Calculated properties

Compound & Symmetry & System & Method & N(E) within ~0.4 eV of E$_F$ [states/eV per atom] \\
\hline
InGaTe2 & P2/m & neutral In vacancy (site 2 of 2), 24-atom cell & GGA-PBE & 0.382 \\